[PBEsol] tetragonal Mo8Ir (I4/mmm), on the lattice of V8Ir: electronic density of states near the Fermi level (within about 0.2 eV) = 0.882 states/eV per atom
[PBEsol+SOC] tetragonal Fe4IrCoSi2 (P-4m2): electronic density of states near the Fermi level (within about 0.2 eV) = 0.467 states/eV per atom, largest atomic spin magnetic moment = 2.679 μ_B, magnitude of the largest atomic orbital magnetic moment = 0.062 μ_B
[WC] orthorhombic Sc2Zn5In (Amm2): electronic density of states near the Fermi level (within about 0.2 eV) = 0.473 states/eV per atom
[SCAN] monoclinic V2MnSn5Si (C2): electronic density of states near the Fermi level (within about 0.2 eV) = 0.509 states/eV per atom, spin polarization around the Fermi energy = -7.24 %, largest atomic spin magnetic moment = 3.634 μ_B